[RPBE//r²SCAN+rVV10] hydroxylated (101) face of α-cristobalite (SiO2) bearing 4.9 Q³ silanols per nm², etch step (*O)2SiCl2 + Cl2(g) → (*O)SiCl3 + *OCl (Cl2 breaking the Si-O back bond; once the site has reacted with 1 HCl), 1.63 nm² cell (remark: r2SCAN+rVV10 missed its lab check on barriers; a lower path may exist): E(TS) − E(adsorbed reactants) = 2.70 eV, transition-state energy minus the sum of the isolated reactant energies = 2.82 eV, ΔE‡_rev = 1.05 eV, overall energy barrier (largest rise from any state to a later one) = 2.82 eV